DFT results

Compound  Space group  Case  Method  Remark  Result
Ga2CS  No. 115  constrained to the Al2CS lattice  DFT-HSE06  -  calculated E_gap 1.05 eV
SbAs  C2/c  -  HSE12s  doubtful: the cells may differ in a second way, such as a distortion that only some of them made, so their differences needn't come from the stated change  density of states N(E) averaged over approximately EF ± 0.4 eV 0.122 states/eV per atom
Fe3Ni5  No. 166  +1.6% biaxial (0001) strain at constant perpendicular cell length  DFT-r2SCAN  -  calculated E_gap 0.00 eV
SmNiRuGe2  I-4m2  -  HSE12  doubtful: the run may have ended in a false, metastable or unconverged electronic or spin state  density of states N(E) averaged over approximately EF ± 0.2 eV 0.252 states/eV per atom; electron spin polarization in an energy window around EF 18.23 %; max. atomic spin moment ms 5.864 Bohr magnetons
Al2W3  R-3m  -  RPA@r2SCAN  -  formation energy per atom 0.05 eV per atom
ScTaN2O  No. 69  -  DFT-HSE06  -  density 7.725 g/cm³; ⟨dNN⟩ 2.047 Å; cell parameter a 7.574 Å; cell parameter along the b axis 7.640 Å; cell length c 8.022 Å; mean bond length between the Sc site and its 8 nearest neighbours 2.522 Å
In5AlP5Sb  No. 25  -  SOGGA  -  calculated E_gap 0.32 eV
butter of arsenic  No. 148  8 GPa  rev-vdW-DF2  -  minimum optical phonon frequency ω_min at the Γ point (imaginary modes negative) 47.74 cm-1
Cd2Sn2S3Te  Cm  on the lattice of Pb2Sn2S3Te  DFT-HSE06  -  calculated direct band gap 1.118 eV; median optical excitation energy 3.169 eV
InSbSe2  R-3m  -  vdW-DF3-opt1  -  formation energy per atom -0.32 eV per atom
AgHgPS4  No. 82  -  DFT-r2SCAN  -  formation energy per atom -0.28 eV per atom
Ba2YNbO6  Fm-3m  +0.8% biaxial strain in the (001) plane  DFT-PBEsol  -  elastic strain energy 1.747 meV/atom; mean biaxial stress (tension positive) 2.573 GPa
C9H9ClN2O2  No. 2  -  HSE06+D3(BJ)  doubtful  conduction-band effective mass 2.98 m0
In2B2P3As  No. 156  -  DFT-HSE06  -  formation energy per atom 0.04 eV per atom
NiPt3Si8  No. 221  (110) plane strained biaxially by +2.4%  DFT-PBEsol  -  density of states N(E) averaged over approximately EF ± 0.4 eV 0.355 states/eV per atom; mean biaxial stress (tension positive) 3.973 GPa
MnCoNi14  No. 38  uniaxially strained by -2.4% along [010]  DFT-r2SCAN  -  cell parameter a 8.127 Å; cell parameter along the b axis 4.826 Å; cell length c 8.647 Å; density 9.161 g/cm³; ⟨dNN⟩ 2.411 Å; d_min(Co–first shell) 2.413 Å
C6H4F8N2O6  No. 2  -  PBE0  -  calculated E_gap 7.12 eV
YHgSTe  No. 166  -  DFT-r2SCAN  doubtful: it includes the strain energy of another functional's geometry  formation energy per atom -1.23 eV per atom
BaIn6Al2  No. 123  -  optPBE-vdW  -  mean atomic volume 28.2 Å³/atom
Zr5S4  No. 87  (001) plane strained biaxially by +1.5%  DFT-r2SCAN  -  calculated E_gap 0.00 eV
AuPbSb  No. 216  -  DFT-r2SCAN  -  calculated E_gap 0.00 eV
NaMnVF6  No. 149  -  DFT-PBEsol  -  formation energy per atom -2.58 eV per atom
Co8Sn  No. 139  ferromagnetic order  DFT (LDA)  -  density of states N(E) averaged over approximately EF ± 0.4 eV 1.134 states/eV per atom; electron spin polarization in an energy window around EF -40.05 %; max. atomic spin moment ms 1.398 Bohr magnetons
CrPt2Ga  P4/mmm  -  DFT (LDA)  -  calculated E_gap 0.00 eV
ScAgS2O8  No. 12  -  DFT-r2SCAN  doubtful  hole effective mass mh* harmonically averaged over directions 2.966 m0
PtC2O4  No. 14  -  DFT-PBEsol  without LO-TO splitting  top zone-centre optical mode 1603 cm-1
Ti2MoNi  No. 123  constrained to the Ti2MoPd lattice  WC  -  density of states N(E) averaged over approximately EF ± 0.2 eV 0.978 states/eV per atom; average band velocity magnitude at EF 2.899 10⁵ m/s
Zr4WMn5  No. 123  -  PET-OMat-S (machine-learned potential)  -  mean atomic volume 15.5 Å³/atom
ordered ZrTa1.5Nb0.5N  No. 99  (001) plane strained biaxially by -1.6%  DFT-r2SCAN  -  density of states N(E) averaged over approximately EF ± 0.2 eV 0.615 states/eV per atom; elastic strain energy 8.058 meV/atom; mean biaxial stress (tension positive) -5.419 GPa
Cs2TlBiCl6  No. 225  -  vdW-DF2  -  calculated E_gap 1.99 eV
ordered HfSn0.5Ge0.5O4  No. 47  -  vdW-DF-cx  doubtful: it includes the strain energy of another functional's geometry  total energy with respect to the Immm-ordered phase 14.62 meV/atom
Ga5AlP2Sb4  No. 5  (001) plane strained biaxially by -0.8%  DFT-r2SCAN  -  cell parameter a 17.49 Å; cell parameter along the b axis 5.874 Å; cell length c 5.945 Å; density 5.028 g/cm³; ⟨dNN⟩ 2.467 Å; d_min(P–first shell) 2.385 Å